Calculated properties

Within DFT-PBE, orthorhombic Ca₃Ni₂In₇ in No. 65 is found to have a total magnetic moment per atom of 0.00 μ_B/atom.